Simulation summary

r2SCAN meta-GGA run on CoRu (Pm-3m), using the CoFe cell parameters finished: magnetic moment per atom = 1.41 Bohr magnetons per atom
DFT (PBEsol) run on HfZr2VN4 (Pmm2), on the lattice of HfZr2TiN4 finished: magnetic moment per atom = 0.15 Bohr magnetons per atom
DFT-LDA run on MoFe2B4 (Immm), -1.5% uniaxial strain along [010] finished: magnetic moment per atom = 0.19 Bohr magnetons per atom
DFT (PBE) run on NiHgF3 (Pm-3m) finished: magnetic moment per atom = 0.42 Bohr magnetons per atom
r2SCAN meta-GGA run on Ba6Mn3O14V (Amm2) finished: magnetic moment per atom = 0.42 Bohr magnetons per atom
DFT-LDA run on MoNi (P4/mmm) finished: magnetic moment per atom = 0.00 Bohr magnetons per atom
DFT (PBE) run on Cu2O4Si (I41/amd), biaxial ε_∥ = +2.4%, (001) plane finished: magnetic moment per atom = 0.27 Bohr magnetons per atom
r2SCAN meta-GGA run on Ba3F16Ni4Sr (Cm) finished: magnetic moment per atom = 0.00 Bohr magnetons per atom
WC run on Fe2O3 (R-3c), biaxial ε_∥ = +1.5%, (10-10) plane finished: magnetic moment per atom = 0.40 Bohr magnetons per atom; vs measured: unstrained Fe2O3 (γ, spinel with vacant octahedral sites, Fd-3m): saturation moment per atom 0.495 μB (per Fe8/3O4 formula unit)
r2SCAN meta-GGA run on MnNiP (P-62m) finished: magnetic moment per atom = 1.06 Bohr magnetons per atom
PBE+U run on Co3ZnFe8O16 (P-4m2) finished: magnetic moment per atom = 1.11 Bohr magnetons per atom
WC run on BeCo3O4 (I-42m) (remark: not the ground state) finished: magnetic moment per atom = 1.06 Bohr magnetons per atom
PBEsol+U run on CdCl4Ni, 2D slab finished: magnetic moment per atom = 0.33 Bohr magnetons per atom
r2SCAN meta-GGA run on CrCuS2 (R-3m) finished: magnetic moment per atom = 0.00 Bohr magnetons per atom
DFT (PBEsol) run on Fe6MnPdPt2 (P4mm) finished: magnetic moment per atom = 1.66 Bohr magnetons per atom
r2SCAN meta-GGA run on K2FeAs2O7 (P-421m) finished: magnetic moment per atom = 0.00 Bohr magnetons per atom